LaCo4Cu [P-6m2]; DFT (PBE); net spin moment: 0.85 μ_B/atom
LaAuAs2 [P21/m]; r2SCAN meta-GGA; atomic volume: 22.9 Å^3/atom
Li2CoGe3 [P63/mmc]; r2SCAN meta-GGA; net spin moment: 0.00 μ_B/atom
LuGaBr [P-3m1]; r2SCAN+rVV10; net spin moment: 0.00 μ_B/atom
VO2F (vanadium dioxyfluoride) [P2_12_12_1]; r2SCAN+rVV10; E_form: -2.61 eV atom⁻¹
rock-salt strontium telluride [Fm-3m]; DD-r2SCANH with spin-orbit coupling; excess of the smallest direct bandgap over the fundamental bandgap at the DD-r2SCANH level: 0.85 eV
BaCrHO2 [Ama2]; r2SCAN meta-GGA; highest magnetic moment on any atom: 2.15 μ_B; magnetic polarization J: 0.00 T; energy of the lowest non-ferromagnetic order relative to the ferromagnetic state: -118.3 meV per magnetic atom
ScTiPt2In [P4_2/mnm]; r2SCAN meta-GGA; E_form: -1.00 eV atom⁻¹
B2 RhAl [Pm-3m]; r2SCAN meta-GGA; bulk modulus: 216 GPa
CaGdMg2Au4 [P4/mmm]; r2SCAN meta-GGA; G-modulus: 9 GPa; Young's modulus: 27 GPa
GaCrWO6 [Cmmm]; r2SCAN+U; E_form: -2.23 eV atom⁻¹
MnSb (manganese antimonide) [F-43m]; r2SCAN meta-GGA; ρ_calc: 4.92 g/cm³; cohesive energy E_c: 2.80 eV atom⁻¹; total DOS at the Fermi energy: 0.364 per eV per atom; vs experiment: MnSb (hexagonal, P63/mmc): density = 6.9 g/cm³ (298 K)